{"compound": "Ba5SrSO5", "space_group": "Cm", "method": "SCAN+rVV10", "remark": "doubtful: it includes the strain energy of another functional's geometry", "energy of mixing from Ba5SrO6 and Ba5SrS6 in the C2/m structure [meV/atom]": 66.55}